We ran DFT (r2SCAN) on Ir2 Rh1 in Immm and found that its ρ × λ (worst axis) is 5.23 ×10⁻¹⁶ Ω m². We ran r2SCAN+rVV10 on Bi2 Sn1 Sr2 in P4/mbm and found that its ρ × λ (worst axis) is 26.2 ×10⁻¹⁶ Ω m². When In3 Nb12 Pt1 in Pmmm is calculated with DFT (r2SCAN), the ρ × λ (worst axis) is 23.1 ×10⁻¹⁶ Ω m². When Br1 Co2 Gd2 in P6̄m2 is calculated with DFT (r2SCAN), the ρ × λ (worst axis) is 48.7 ×10⁻¹⁶ Ω m² and the spin polarisation of the current is -24 %. We ran DFT (r2SCAN) on MgZr5Co6 in Immm and found that its ρ × λ (worst axis) is 28.7 ×10⁻¹⁶ Ω m² and its spin polarisation of the current is 42 %. We ran DFT (r2SCAN) on V2FeRh in P4/mmm and found that its ρ × λ (worst axis) is 7.86 ×10⁻¹⁶ Ω m² and its spin polarisation of the current is 4 %. When Ni1 Pt2 Y3 Zn3 in P6̄2m is calculated with DFT (r2SCAN), the ρ × λ (worst axis) is 20.7 ×10⁻¹⁶ Ω m². When Au5 Mn1 Zn6 in Immm is calculated with DFT (r2SCAN), the ρ × λ (worst axis) is 12.8 ×10⁻¹⁶ Ω m² and the spin polarisation of the current is 50 %. We ran r2SCAN+rVV10 on Li2 Te3 U1 in C2/m and found that its ρ × λ (worst axis) is 845 ×10⁻¹⁶ Ω m² and its spin polarisation of the current is 100 %. We ran DFT (r2SCAN) on ZrTaFe in Amm2 and found that its ρ × λ (worst axis) is 98.2 ×10⁻¹⁶ Ω m². When Bi1 Mg6 Sn5 in Immm is calculated with DFT (r2SCAN), the ρ × λ (worst axis) is 12.9 ×10⁻¹⁶ Ω m². We ran DFT (r2SCAN) on Ge4 Rh7 Y3 in C2/m and found that its ρ × λ (worst axis) is 37.8 ×10⁻¹⁶ Ω m². When Cr1 Pa1 S4 Tl2 in P2/m is calculated with DFT (r2SCAN), the ρ × λ (worst axis) is 166 ×10⁻¹⁶ Ω m² and the spin polarisation of the current is 94 %. When ScPtP in Pnma is calculated with DFT (r2SCAN), the ρ × λ (worst axis) is 186 ×10⁻¹⁶ Ω m². When Au1 Cu3 Ge1 in Cmcm is calculated with DFT (r2SCAN), the ρ × λ (worst axis) is 12.6 ×10⁻¹⁶ Ω m². When Al2 Ca1 Pd2 in I4/mmm is calculated with DFT (r2SCAN), the ρ × λ (worst axis) is 21.4 ×10⁻¹⁶ Ω m².